Formula	Symmetry	Case	Functional	Electron affinity χ [eV]
N$_{2}$S$_{2}$Sr$_{5}$ (010) surface	C2/m, no. 12	9.7 Å thin film	r²SCAN	2.04